{"formula": "Na3In3RhO8", "sg": "R-3m", "xc": "r²SCAN", "avg. spin mag. moment per Rh (own + induced) [Bohr magnetons]": 1}
{"formula": "Sm2NiMnO6", "sg": "P21/c", "xc": "r²SCAN+U", "avg. spin mag. moment per Ni (own + induced) [Bohr magnetons]": 2, "avg. spin mag. moment per Mn (own + induced) [Bohr magnetons]": 3}
{"formula": "Fe2RhSe4", "sg": "C2/m", "xc": "r²SCAN", "remark": "With all its spins parallel, the crystal lies 35 meV per spin above this order in r2SCAN+rVV10, which is far more than in the model. So its spins don't follow the model, and none of these values can be relied on", "avg. spin mag. moment per Fe (own + induced) [Bohr magnetons]": 3.13}
{"formula": "YCoAl2", "sg": "Cmmm", "xc": "r²SCAN", "remark": "With all its spins parallel, the crystal lies 66 meV per spin above this order in r2SCAN, which is far less than in the model. So its spins don't follow the model, and none of these values can be relied on", "avg. spin mag. moment per Co (own + induced) [Bohr magnetons]": 0.90}
{"formula": "V6AuAs", "sg": "Pm-3", "xc": "r²SCAN", "remark": "With all its spins parallel, the crystal lies 19 meV per spin above this order in r2SCAN, which is far less than in the model. So its spins don't follow the model, and none of these values can be relied on", "avg. spin mag. moment per V (own + induced) [Bohr magnetons]": 1.37}
{"formula": "CsRbRhF6", "sg": "P3m1", "xc": "r²SCAN", "avg. spin mag. moment per Rh (own + induced) [Bohr magnetons]": 1}
{"formula": "Cs3AgF5", "sg": "P4/mbm", "xc": "r²SCAN", "avg. spin mag. moment per Ag (own + induced) [Bohr magnetons]": 1}
{"formula": "AgMnO2", "sg": "Cmcm", "xc": "r²SCAN", "avg. spin mag. moment per Mn (own + induced) [Bohr magnetons]": 3.93}
{"formula": "CaNb(PO4)2", "sg": "C2/m", "xc": "r²SCAN", "avg. spin mag. moment per Nb (own + induced) [Bohr magnetons]": 1}
{"formula": "Sr2NiF6", "sg": "P42/mnm", "xc": "r²SCAN+U", "avg. spin mag. moment per Ni (own + induced) [Bohr magnetons]": 2}
{"formula": "Y2NiMnO6", "sg": "P21/c", "xc": "r²SCAN+U", "avg. spin mag. moment per Ni (own + induced) [Bohr magnetons]": 2, "avg. spin mag. moment per Mn (own + induced) [Bohr magnetons]": 3}
{"formula": "Mn2GaC", "sg": "R-3m", "xc": "r²SCAN", "avg. spin mag. moment per Mn (own + induced) [Bohr magnetons]": 2.39}
{"formula": "CoSO4", "sg": "Pmn21", "xc": "r²SCAN+U", "avg. spin mag. moment per Co (own + induced) [Bohr magnetons]": 3}
{"formula": "ZrTiZn4", "sg": "Pmmm", "xc": "r²SCAN", "avg. spin mag. moment per Ti (own + induced) [Bohr magnetons]": 0.82}
{"formula": "Na3LiNiRuO6", "sg": "C2", "xc": "r²SCAN", "avg. spin mag. moment per Ni (own + induced) [Bohr magnetons]": 1.04, "avg. spin mag. moment per Ru (own + induced) [Bohr magnetons]": 2.85}
{"formula": "Mo2CrB2", "sg": "P4/mbm", "xc": "r²SCAN", "avg. spin mag. moment per Cr (own + induced) [Bohr magnetons]": 1.07}